With r2SCAN on r2SCAN+rVV10 geometries, we obtain for a surface Ga atom (bonded to 4 O; 0.7 Å below the adsorbate-free surface's top heavy atom) beside intact adsorbed MoF6 on bare β-Ga2O3 (010) surface (θ = 0.73 nm⁻²) (remark: the surface is metastable, as it has a lower form; partly dissociated, with a bond stretched by over 18%; at best metastable, as a reacted form is lower; a bond of the surface opens) an atoms-in-molecules (AIM) charge on Ga in the ground state of 1.84 e and an atoms-in-molecules (AIM) charge on Ga with the core vacancy present and its charge counted of 2.21 e. Calculations on a surface Ga atom (bonded to 3 As, and to N of the adsorbate; 0.2 Å below the adsorbate-free surface's top heavy atom; one of 2 alike) beside intact adsorbed Zr(NMe2)4 on clean GaAs(110) (θ = 0.74 nm⁻²) with r2SCAN on r2SCAN+rVV10 geometries yield an atoms-in-molecules (AIM) charge on Ga in the ground state of 0.85 e and an atoms-in-molecules (AIM) charge on Ga with the core vacancy present and its charge counted of 0.82 e. Calculations on a Si atom occupying a Ga lattice site paired with a Zn atom occupying a Ga lattice site (Si_Ga–Zn_Ga) in GaP (gallium phosphide) (q = 0) with r2SCAN meta-GGA yield a q_Bader(Ga) averaged over 4 atoms 5.1 Å from the defect center of 0.80 e and a Bader partial charge q on one gallium atom lying 5.8 Å from the defect center of 0.80 e.